First-principles data

DFT-r2SCAN run on low-density amorphous structure of InGaZnO₄ at 4.75 grams per cubic centimetre, H atom (neighbours Zn at 1.75 Å (which has 3 O), Zn at 1.76 Å (3 O), In at 2.33 Å (6 O); nearest O at 2.69 and 2.70 Å) at an O vacancy holding one H (charge 0; as H on metal; the missing O was bonded to 1 In and 3 Zn; nearest metals Zn at 1.8 Å, Zn at 1.9 Å, In at 2.1 Å, Zn at 2.3 Å and Zn at 3.4 Å) (remark: a learned potential made the glass; this form is never the stable one in HSE06) finished: net s spin on the atom (in its PAW sphere) = 0.003 electrons
G0W0@ωB97X-D3(BJ)//ωB97X-D3(BJ) run on gaseous TaCl5(PH3), name: pentachloro(phosphine)tantalum (remark: not checked against measurements) finished: binding energy of occupied level 1 (counted from the highest, with levels of like energy grouped) = 10.8 eV, binding energy of occupied level 2 (counted from the highest, with levels of like energy grouped) = 10.8 eV, binding energy of occupied level 3 (counted from the highest, with levels of like energy grouped) = 11.5 eV, binding energy of occupied level 4 (counted from the highest, with levels of like energy grouped) = 12.8 eV, binding energy of occupied level 5 (counted from the highest, with levels of like energy grouped) = 13.2 eV, binding energy of occupied level 6 (counted from the highest, with levels of like energy grouped) = 13.5 eV
r²SCAN with HSE06 band edges run on orthorhombic disilicon dinitride oxide in Cmc2₁, zinc interstitial (remark: a lower state may be missing; the host's gap may be too narrow) finished: transition level above valence band (+1/0) = 3.49 eV, transition level below conduction band (+1/0) = 3.13 eV
ωB97M-V/SMD//B3LYP-D4 with no outer waters run on 2-electron reduction of aqueous [Sn(C₆H₅O₇)(OH)₂(H₂O)]⁻ to [Sn(C₆H₅O₇)(H₂O)]⁻ with uptake of 2 H⁺ and loss of 2 H₂O, ligand, in any protonation state: citrate (remark: this method missed its lab check; the method's mean absolute error on like measurements is 0.49 V) finished: standard reduction potential vs SHE = 0.26 V
B3LYP-D4/C-PCM run on the fourth transition state in the aqueous cleavage of the Si-N bond of Si(OSiH3)3-NHSiH3 (a cluster model of silicon oxynitride) by water (helped by NH3), 3 further explicit waters, etchant at 1 mol/L, associative path; at this point: Si-N breaks finished: Si-N distance (bond to the leaving group) = 2.476 Å, magnitude of the imaginary frequency = 123 cm-1
BEEF-vdW on rev-vdW-DF2 geometries run on clean GaN(101̄0) surface, ordered monolayer of the thiol C6HF5S (R-SH → RS* + H*, R = pentafluorophenyl, H* on a surface anion) (remark: not checked against measurements; a small difference, which magnifies errors) finished: reaction energy per added molecule (on going from 2.43 to 3.04 per nm², negative if favourable) = -2.3 eV, reaction energy per added molecule (on going from 3.04 to 4.06 per nm², negative if favourable) = -2.2 eV
DFT-r2SCAN run on amorphous In-Zn mixed oxide with a molar In-to-Zn ratio of 1:1, O atom (bonded to 1 In and 3 Zn; 3.04 Å from the defect) at interstitial H (charge -1; as a hydroxyl; nearest metals In at 2.2 Å, Zn at 2.3 Å, Zn at 2.3 Å, Zn at 2.5 Å and Zn at 2.8 Å) (remark: such values missed their lab check; a learned potential made the glass; it may ionize in a larger cell; metals trap two of the electrons, and in HSE06 such forms are almost never as stable as charge +1) finished: quadrupole coupling C_Q of ¹⁷O = 1.96 MHz, field-gradient asymmetry η = 0.51
r²SCAN+rVV10//rev-vdW-DF2 run on Ru(dmbd)(CO)₃* → Ru(CO)₃* + dmbd* on Ru(101̄5) with 5.9 CO nm⁻² preadsorbed, 1.69 nm² cell, dmbd: 2,3-dimethylbutadiene (remark: the same calculation in rev-vdW-DF2 missed its lab check on clean surfaces' barriers; any barrier to entering the layer is left out; no saddle was found on the path) finished: energy of the proposed path's top relative to the gas-phase reactant = -3.93 eV
DFT-HSE06 run on YAG (yttrium aluminum garnet), nitrogen replacing oxygen, μi = μi(pure element) for every species (remark: not checked against measurements) finished: formation energy with Fermi level at valence band top (charge +3) = 0.74 eV
DFT-r2SCAN run on amorphous In-Ga-Zn oxide (In:Ga:Zn = 1:3:6), Ga atom (bonded to 4 O; 3.30 Å from the defect) at an O vacancy holding one H (charge -1; as H on metal; the missing O was bonded to 2 Ga and 1 Zn; nearest metals Ga at 1.7 Å, Zn at 1.9 Å, Ga at 2.5 Å, Zn at 3.2 Å and Ga at 3.3 Å) (remark: not checked against measurements; a learned potential made the glass; it may ionize in a larger cell; metals trap two of the electrons, and in HSE06 such forms are almost never as stable as charge +1; without the cell's charged background, about 0.2 eV higher per unit of positive charge; with the core hole its sign may differ) finished: initial-state Ga 1s binding-energy shift (relative to its element's mean in the defect-free film) = 0.49 eV, initial-state Ga 1s binding-energy shift (relative to the same atom without the defect) = -0.06 eV
optB86b-vdW run on 6-layer MoS₂ stacked AbA BcB CaC BcB AbA BcB from bottom to top, stacking listed bottom to top, anions in uppercase (remark: not checked against measurements) finished: mean electrostatic potential at layer 2's atoms minus layer 1's (from the bottom) = -50.2 mV, mean electrostatic potential at layer 3's atoms minus layer 2's (from the bottom) = -57.7 mV, mean electrostatic potential at layer 4's atoms minus layer 3's (from the bottom) = 57.8 mV, mean electrostatic potential at layer 5's atoms minus layer 4's (from the bottom) = 58.1 mV, mean electrostatic potential at layer 6's atoms minus layer 5's (from the bottom) = -65.3 mV
RPBE ΔSCF on r²SCAN+rVV10 geometries run on bare Co(0001) surface, N atom (in C5H16NSi2; bonded to H and 2 Si, and to Co of the surface) of reacted SiMe3(NHSiMe3) (split into C5H16NSi2 (on Co) and CH3 (on Co)), surface concentration Γ = 0.68 nm⁻² (remark: its lab check passed, but had no case like this; other products may be lower) finished: core-level N 1s binding energy (from the Fermi level, calibrated to one measured line) = 397.85 eV
harmonic transition-state theory on r²SCAN+rVV10//rev-vdW-DF2 run on reaction Cu(hfac)2* → Cu(hfac)* + hfac* on Al/Cu-terminated θ-CuAl2(101), hfac: hexafluoroacetylacetonate (remark: the same calculation in rev-vdW-DF2 missed its lab check on barriers; a bond is so stretched that an adsorbate may be little more than its pieces; the program warned about an electronic state; it probably has a faster way to split; no saddle was found on the path; further bonds break past the saddle) finished: log10 of the forward rate constant in s⁻¹ (200 °C) = 13.0, log10 of the forward rate constant in s⁻¹ (300 °C) = 13.1, log10 of the forward rate constant in s⁻¹ (400 °C) = 13.1
r²SCAN on r²SCAN+rVV10 geometries run on Hf₂Si₂O₅N₂ in the amorphous state, reaction Hf-O + NH3 → Hf-NH2 + H-O of one molecule with one Hf-O bond, one site picked for a low-lying product, d(Hf–O) = 1.96 Å, ∠Hf–O–Hf = 147°, attacked Hf bound to 6 O, leaving O to 2 Hf (remark: not checked against measurements; a learned potential made the glass; other bonds change too; the search is unsure in glasses with a metal) finished: energy of the molecule beside the bond before it reacts (relative to the free gas and the empty glass) = -1.14 eV
r²SCAN+rVV10 run on otherwise H-covered Si0.75Ge0.25(001)-2×1, reaction Ge2H6(g) → GeH3* + GeH3* (dissociative adsorption) at the two atoms of one dimer (bare Si and bare Si), 2.41 nm² cell (remark: not checked against measurements; one random arrangement of the alloy) finished: adsorption energy before reaction (negative if bound) = -0.51 eV, reaction energy (from the separated reactants to the product, at the best site found) = -2.67 eV
r²SCAN+rVV10 on rev-vdW-DF2 geometries run on clean aluminum (111) surface, ordered monolayer of the thiol C7H8S (R-SH → RS* + ½ H2, R = benzyl), 4.84 molecules/nm², 2 per cell (remark: not checked against measurements; a thicker slab binds a little more weakly) finished: reaction energy per molecule (from the uncoated surface and the gas, negative if favourable) = -1.52 eV
DFT-r2SCAN run on amorphous mixed oxide of indium, gallium and zinc in the atomic proportions 2:3:1, O atom (of a hydroxyl; neighbours Ga at 1.90 Å (which has 4 O), In at 2.24 Å (6 O), In at 2.57 Å (4 O); H at 0.989 Å; 0.99 Å from the defect) at interstitial H (charge -1; as a hydroxyl; nearest metals Ga at 2.4 Å, Ga at 2.8 Å, Zn at 2.8 Å, In at 2.9 Å and In at 3.1 Å) (remark: not checked against measurements; a learned potential made the glass; it may ionize in a larger cell; metals trap two of the electrons, and in HSE06 such forms are almost never as stable as charge +1; includes a lasting rearrangement of the glass; without the cell's charged background, about 0.2 eV higher per unit of positive charge; with the core hole its sign may differ) finished: initial-state O 1s binding-energy shift (relative to its element's mean in the defect-free film) = 1.07 eV, initial-state O 1s binding-energy shift (relative to the same atom without the defect) = 1.08 eV
PBEsol on HSE06 geometries run on monoclinic gallia, beryllium–calcium complex (Be_{Ga}–Ca_{Ga}), charge -1, spin 1/2, on the Ga site with 4 O at a mean 1.84 Å and the Ga site with 6 O at a mean 2.00 Å, about C1 symmetry, nucleus: O with 1 Be at 1.63 Å and 2 Ga at 1.84 to 1.93 Å, 2.41 Å from the atom with the most spin finished: isotropic ¹⁷O hyperfine coupling a = -15.5 MHz, axial ¹⁷O hyperfine coupling b (A∥ = a + 2b) = -30.8 MHz, quadrupole coupling eQVzz/h of ¹⁷O = 3.49 MHz, net spin on the atom (in its Voronoi cell) = 0.193 electrons
ωB97X-D3(BJ) run on gas-phase CoH(PF₃)₃ + CH₄ → CoH₂(CH₃)(PF₃)₃ oxidative addition transition state, singlet pathway finished: C-H distance (breaking bond) = 1.68 Å, C-H Mayer bond order (breaking bond) = 0.29, Co-C distance (forming bond) = 2.06 Å, Co-C Mayer bond order (forming bond) = 0.74, Co-H distance (forming bond) = 1.45 Å, Co-H Mayer bond order (forming bond) = 0.62
TASK on r²SCAN geometries run on InGaZnO₄ in the R3m structure with 11.1% Ta occupancy of the Ga positions (dopant density 1.4×10²¹ cm⁻³), layered Ga/Zn ordering, periodically repeated neutral impurities of Cs symmetry, r2SCAN lattice of the pure host crystal, spin-orbit coupling not included (remark: not checked against measurements; another form is close in energy, and other methods may prefer it) finished: number of free electrons per dopant = 2
HSE06 on r²SCAN geometries run on amorphous In-Zn mixed oxide with a molar In-to-Zn ratio of 1:5, Zn atom (bonded to 3 O; to 4 O without the defect; 3.11 Å from the defect) at an O vacancy holding one H (charge +1; as H on metal; the missing O was bonded to 1 In and 3 Zn; nearest metals In at 2.0 Å, Zn at 2.1 Å, Zn at 2.3 Å, Zn at 3.1 Å and Zn at 3.2 Å) (remark: such values missed their lab check; a learned potential made the glass) finished: quadrupole coupling C_Q of ⁶⁷Zn = 55.6 MHz
r²SCAN+rVV10 run on adsorbate-free (0001) surface of the α polymorph of Al₂O₃, band of the antisymmetric C-H stretch of CH3 bonded to Si (mixed with the antisymmetric C-H stretch of CH3 bonded to N; 4 modes per cell) at the reacting site after the step SiMe2(NMe2)2 → SiMe2(NMe2)* + NMe2*, cell area 1.4 nm² (remark: such values missed their lab check in r2SCAN+rVV10; other bonds also changed, which the equation doesn't show; the product may have lower forms) finished: harmonic wavenumber of the band's lowest mode = 3077 cm-1, harmonic wavenumber of the band's highest mode = 3127 cm-1, harmonic wavenumber (as seen by a field normal to the surface) = 3105 cm-1, harmonic wavenumber (as seen by a field parallel to the surface) = 3086 cm-1
r²SCAN+rVV10 run on polar orthorhombic (Pca21) ZrO₂ with Sc on 6.25% of the cation sites and Cl on 3.12% of the anion sites, 0 GPa, Zr₃₀Sc₂O₆₂Cl₂ quasirandom supercell, single configuration, single domain, 1-axis on the long axis, 3-axis on the polarization vector as defined from cubic fluorite finished: clamped-ion piezoelectric constant e33 = 0.60 C/m², internal-strain part of the piezoelectric constant e33 = -2.44 C/m², clamped-ion elastic constant C33 = 403 GPa
DFT-HSE06 run on tetragonal hafnium orthosilicate in I4₁/amd, silicon–titanium complex (Si_{Hf}–Ti_{Hf}), lowest-energy configuration for each charge state (remark: not checked against measurements) finished: relaxation volume (charge 0) = -14.5 Å³, slope of the formation energy with tensile biaxial strain in the (001) plane (charge 0) = 455 meV/%, slope of the formation energy with tensile strain under uniaxial stress along [100] (charge 0, minimum over orientations) = 176 meV/%, slope of the formation energy with tensile strain under uniaxial stress along [100] (charge 0, maximum over orientations) = 256 meV/%